- the gas-phase dissociation RhMe(CO)3 → Rh(CO)3 + CH3: CCSD(T)//ωB97X-D3(BJ) (remark: not checked against measurements) dissociation energy at 0 K 2.49 eV
- I atom loss from gaseous InFI2 to form InFI: CCSD(T)//ωB97X-D3(BJ) (remark: not checked against measurements) dissociation energy at 0 K 2.55 eV
- cleavage of the GaCl2–NH3 bond in gas-phase GaCl2(NH3): ωB97M-V//ωB97X-D3(BJ) (remark: not checked against measurements) dissociation energy at 0 K 0.92 eV
- gas-phase dissociation ZnH(SMe) → Zn(SMe) + H: PBE0-D3(BJ)//ωB97X-D3(BJ) (remark: not checked against measurements) dissociation energy at 0 K 3.16 eV
- Cl atom loss from gaseous Si(SiCl3)Cl to form Si(SiCl3): CCSD(T)//ωB97X-D3(BJ) (remark: not checked against measurements) dissociation energy at 0 K 4.20 eV
- O atom loss from gaseous TeO2(OH)2 to form TeO(OH)2: CCSD(T)//ωB97X-D3(BJ) (remark: not checked against measurements) dissociation energy at 0 K 2.27 eV
- cleavage of the Rh(CO)2(NO)–CO bond in gas-phase Rh(CO)3(NO): B2GP-PLYP-D3(BJ)//ωB97X-D3(BJ) (remark: not checked against measurements) dissociation energy at 0 K 1.57 eV
- Cl atom loss from gaseous RuCl2 to form RuCl: ωB97M-V//ωB97X-D3(BJ) (remark: not checked against measurements) dissociation energy at 0 K 3.81 eV
- F atom loss from gaseous IrF(CO) to form Ir(CO): r2SCAN-D4//ωB97X-D3(BJ) (remark: not checked against measurements) dissociation energy at 0 K 4.34 eV
- the gas-phase dissociation InH2Me → InH2 + CH3: CCSD(T)//ωB97X-D3(BJ) (remark: not checked against measurements) dissociation energy at 0 K 2.73 eV
- gas-phase dissociation ZrCl3(NHMe) → ZrCl3 + NHMe: B2GP-PLYP-D3(BJ)//ωB97X-D3(BJ) (remark: not checked against measurements) dissociation energy at 0 K 4.13 eV
- Br atom loss from gaseous CrO2Br2 to form CrO2Br: PBE0-D3(BJ)//ωB97X-D3(BJ) (remark: not checked against measurements; the double hybrid and the other functionals disagree) dissociation energy at 0 K 2.37 eV